* an isolated pair of neutral P and Ti atoms, lowest electronic state found, classical scattering by the repulsive part of the potential, by centre-of-mass energy: scalar-relativistic LDA (remark: not checked against measurements) transport cross-section σtr at E = 100 eV 3.10 Å², transport cross-section σtr at E = 300 eV 1.86 Å², transport cross-section σtr at E = 1000 eV 0.843 Å², transport cross-section σtr at E = 3000 eV 0.374 Å²